| formula | symmetry | method | remark | net magnetic moment [μB per atom] |
|---|---|---|---|---|
| orthorhombic GaCuCa2 | Pmc2_1 | r2SCAN+rVV10 | - | 0.00 |
| tetragonal ordered Cd0.2Zn0.8S | I-4 | HSE06+D3 | - | 0.00 |
| orthorhombic strontium monosilicide | Immm | r2SCAN+rVV10 | the magnetic order is undecided | 0.04 |
| Nb2WMo | Immm | DFT-r2SCAN | - | 0.00 |
| tetragonal Ru3Nb2Mg | P4/mmm | DFT-r2SCAN | - | 0.00 |
| tetragonal Al2MgGeN4 | I-42m | DFT-HSE06 | - | 0.00 |
| monoclinic Hf3Cu2Tl2Se8 | C2/m | DFT-r2SCAN | - | 0.00 |
| Cu2Au | P-3m1 | DFT-r2SCAN | - | 0.00 |
| triclinic Ni7Mo9P6 | P-1 | DFT-r2SCAN | - | 0.00 |
| tetragonal Cu7Ni4Li | P4mm | DFT-r2SCAN | the magnetic order is undecided | 0.21 |
| K3NpO4(O2) | P21/c | DFT-r2SCAN | - | 0.00 |
| SrCa3O4 | I4/mmm | DFT-HSE06 | - | 0.00 |
| monoclinic Sc5CO5 | C2/m | DFT-r2SCAN | - | 0.00 |
| orthorhombic Ba2PO3N | Pnma | r2SCANh | - | 0.00 |
| monoclinic Sb2OSe2 | C2/m | HSE06+D3 | - | 0.00 |
| orthorhombic Al5Sb3Te3 | Pmm2 | r2SCAN+rVV10 | - | 0.00 |
| monoclinic YBaF5 | C2/c | DFT-r2SCAN | - | 0.00 |
| tetragonal Al2AuTi | P4/mmm | r2SCAN+rVV10 | - | 0.00 |
| Cu15AuAl16Se24S8 | P1 | B3LYP | - | 0.00 |
| monoclinic Mo12ScGd7O48 | Cm | DFT-r2SCAN | the magnetic order is undecided | 0.10 |
| orthorhombic RhNbGe | Pnma | r2SCAN+rVV10 | - | 0.00 |
| monoclinic MoErB3 | P2_1/m | DFT-r2SCAN | 4f moments left out | 0.00 |
| cubic Zr63Li | Im-3m | DFT-r2SCAN | the magnetic order is undecided | 0.02 |
| tetragonal Al4GeSb2Se | I-42m | r2SCAN+rVV10 | - | 0.00 |